Calculated properties

IrSbTe in P213, temperature: 300 by Boltzmann equation in r²SCAN → mean lattice thermal conductivity at 300 K by the Boltzmann equation in r2SCAN 17.75 W/(m K), lattice thermal conductivity in its worst direction at 300 K by the Boltzmann equation in r2SCAN 17.75 W/(m K), ratio of the best direction's lattice thermal conductivity to the worst's at 300 K by the Boltzmann equation in r2SCAN 1.00, mean width of the phonons, as a share of their frequency, at 300 K by the Boltzmann equation in r2SCAN 0.17 %, share of the lattice thermal conductivity that is tunnelling between modes at 300 K by the Boltzmann equation in r2SCAN 0.39 %
CdSb2I2 in R-3m by r²SCAN+D4 → energy of formation -0.39 eV per atom
Ru3In2Sb5 in I4/mmm by r²SCAN+rVV10 → density 9.18 g/cm³, cohesive energy 4.14 eV/atom, states at Fermi level 0.134 per eV per atom
Tl3BiO3 in R3 by r2SCAN meta-GGA → net moment 0.00 μB per atom